With PBEsol, we obtain for In4Co [Ibam, No. 72] (remark: without LO-TO splitting) a top optical phonon of 231 cm⁻¹.